Simulation summary

According to r2SCAN meta-GGA, Pd₆Mn₅Ge in No. 12 has a computed band gap E_g of 0.0 eV.